At the DFT-r2SCAN level, BIr6Ti2 [Fm-3m] shows a shortest Ir–B distance of 2.04 Å and a shortest Ti–Ir distance of 2.79 Å.

At the DFT-r2SCAN level, Nb6RhV [I4/mmm] shows a Nb–Nb nearest-neighbor distance of 2.78 Å, a shortest Nb–Rh distance of 2.78 Å and a shortest Nb–V distance of 2.78 Å.

According to DFT-r2SCAN, IrO6Sr2Zr [Fm-3m] has a shortest Ir–O distance of 1.98 Å, a shortest Zr–O distance of 2.06 Å and a shortest Sr–O distance of 2.85 Å.

At the r2SCAN+rVV10 level, NaCmBr4 [P-1] shows a minimum Cm–Br interatomic distance of 2.80 Å and a shortest Na–Br distance of 2.90 Å.

At the DFT-r2SCAN level, Ni4Ti5V [Pmma] shows a shortest Ti–Ni distance of 2.51 Å and a shortest Ti–V distance of 2.66 Å.

At the DFT-r2SCAN level, AlF6Fr2Na [R-3m] shows a shortest Al–F distance of 1.82 Å, a shortest Na–F distance of 2.35 Å and a shortest Fr–F distance of 3.13 Å.

At the DFT-r2SCAN level, Ra2AgScO4 [P4/mmm] shows a shortest Ag–O distance of 2.02 Å, a shortest Sc–O distance of 2.10 Å and a shortest Ra–O distance of 2.84 Å.

At the DFT-r2SCAN level, MnPt2Sc [P4/mmm] shows a shortest Mn–Pt distance of 2.78 Å and a shortest Sc–Pt distance of 2.78 Å.

According to DFT-r2SCAN, Cu3(P2O7)2 [P-1] has a shortest P–O distance of 1.49 Å and a shortest Cu–O distance of 1.83 Å.

At the DFT-r2SCAN level, GeO6RuTl [P312] shows a shortest Ge–O distance of 1.89 Å, a shortest Ru–O distance of 1.94 Å and a shortest Tl–O distance of 2.28 Å.

According to DFT-r2SCAN, Mg4Zn3 [I4/mmm] has a Zn–Zn nearest-neighbor distance of 2.63 Å and a shortest Mg–Zn distance of 2.83 Å.

According to DFT-r2SCAN, EuN4Sr [C2] has a N–N nearest-neighbor distance of 1.25 Å, a shortest Eu–N distance of 2.36 Å and a shortest Sr–N distance of 2.46 Å.

At the DFT-r2SCAN level, Al2AuSc [P4/mmm] shows a shortest Au–Al distance of 2.89 Å and a shortest Sc–Al distance of 2.89 Å.

According to r2SCAN+rVV10, AlGaMgSe4 [I-4] has a shortest Al–Se distance of 2.40 Å, a shortest Ga–Se distance of 2.41 Å and a shortest Mg–Se distance of 2.57 Å.

According to DFT-r2SCAN, Ag2LiPuSb2 [P-3m1] has a shortest Ag–Sb distance of 2.80 Å, a shortest Li–Ag distance of 2.89 Å and a shortest Pu–Sb distance of 3.21 Å.

According to DFT-r2SCAN, NaO8TlW2 [P2/c] has a shortest W–O distance of 1.73 Å, a shortest Tl–O distance of 2.16 Å and a shortest Na–O distance of 2.34 Å.

At the DFT-r2SCAN level, C2LaRu [Cmcm] shows a C–C nearest-neighbor distance of 1.36 Å, a shortest Ru–C distance of 2.15 Å and a shortest La–C distance of 2.66 Å.

At the DFT-r2SCAN level, La2Pt3Si [Pmm2] shows a shortest Pt–Si distance of 2.37 Å, a Pt–Pt nearest-neighbor distance of 2.70 Å and a shortest La–Pt distance of 3.08 Å.

At the DFT-r2SCAN level, MgPd4Ag [C2/m] shows a shortest Mg–Pd distance of 2.70 Å and a shortest Pd–Ag distance of 2.71 Å.

According to r2SCAN+U, CrVCl4 [C2/c] has a shortest Cr–Cl distance of 2.39 Å and a shortest V–Cl distance of 2.49 Å.

According to DFT-r2SCAN, La(OH)2Cl [Pnma] has a shortest O–H distance of 0.97 Å, a shortest La–O distance of 2.46 Å and a shortest H–Cl distance of 2.53 Å.

At the r2SCAN+rVV10 level, Br3Cl3Na8O [R-3m] shows a shortest Na–O distance of 2.27 Å, a shortest Na–Cl distance of 2.77 Å and a shortest Na–Br distance of 2.90 Å.

According to DFT-r2SCAN, Cr5HfP3 [P21/m] has a shortest Cr–P distance of 2.31 Å and a shortest Hf–P distance of 2.76 Å.

At the DFT-r2SCAN level, InSb2Ti8 [C2/m] shows a Ti–Ti nearest-neighbor distance of 2.75 Å, a shortest Ti–Sb distance of 2.82 Å and a shortest Ti–In distance of 2.91 Å.

According to DFT-r2SCAN, FSeY [P-6m2] has a shortest Y–F distance of 2.29 Å and a shortest Y–Se distance of 3.05 Å.

According to DFT-r2SCAN, BiMgNaS3 [P21/m] has a shortest Mg–S distance of 2.60 Å, a shortest Bi–S distance of 2.76 Å and a shortest Na–S distance of 2.83 Å.

At the DFT-r2SCAN level, AgAu4Ba2Si3 [P-4m2] shows a shortest Au–Si distance of 2.51 Å, a shortest Ag–Au distance of 2.71 Å and a shortest Ba–Au distance of 3.45 Å.

According to DFT-r2SCAN, Rh5TiY4 [P4/mmm] has a shortest Ti–Rh distance of 2.72 Å and a shortest Y–Rh distance of 2.91 Å.

At the DFT-r2SCAN level, CuLa3Si2 [Pnma] shows a shortest Cu–Si distance of 2.52 Å, a shortest La–Cu distance of 3.05 Å and a shortest La–Si distance of 3.11 Å.

At the r2SCAN+U level, F5NiPdTl [Imma] shows a shortest Pd–F distance of 1.97 Å, a shortest Ni–F distance of 2.00 Å and a shortest Tl–F distance of 2.80 Å.

According to DFT-r2SCAN, La4Ni2Sn5 [C2/m] has a shortest Ni–Sn distance of 2.62 Å and a shortest La–Sn distance of 3.23 Å.

According to DFT-r2SCAN, Pd2Y3Zn9 [Immm] has a Zn–Zn nearest-neighbor distance of 2.49 Å, a shortest Pd–Zn distance of 2.60 Å and a shortest Y–Zn distance of 2.99 Å.